First-principles data

## L12 Fe3Ga, Ag dopant on a Fe site, 1 out of 24
MACE-MPA-0 (machine-learned potential) results
substitution energy E_sub: 1.12 eV

## UOSe (uranium oxyselenide) in P4/nmm
MS0 results
remark: doubtful
calculated band gap: 0.00 eV